The (11-20) surface plane of ordered CdS0.5Se0.5 (space group No. 156) (8.6 Å slab) was studied in DFT-PBE, where its E_surf equals 0.3 J/m2.

Within DFT-r2SCAN, a chlorine substitutional on sulfur in tetragonal platinum(II) sulfide (1 out of 16) is found to have a substitution energy E_sub of 1.7 eV.